DD-PBE0 on HSE06 geometries run on monoclinic ZrO2 (P21/c), Pd on Zr's site, charge +1, spin 1/2, about C1 symmetry, nucleus: Zr with 7 O at 2.04 to 2.30 Å, 4.78 Å from the atom with the most spin (remark: hardly checked against measurements for such a metal; a lower, rearranged state exists; the isotropic part is numerically unsure by about 3 MHz; the isotropic part lacks core polarization) finished: isotropic ⁹¹Zr hyperfine coupling a = -0.57 MHz
HSE06 run on ordered Hf0.5Zr0.5O2 (Pc), Cr-for-Hf substitution, polar orthorhombic phase, Hf and Zr in alternate (001) planes, charge -1, spin 3/2, about C1 symmetry, nucleus: Zr with 7 O at 2.04 to 2.27 Å, 3.36 Å from the atom with the most spin (remark: hardly checked against measurements for such a metal; the isotropic part is numerically unsure by about 3 MHz; the isotropic part lacks core polarization) finished: isotropic ⁹¹Zr hyperfine coupling a = -2.43 MHz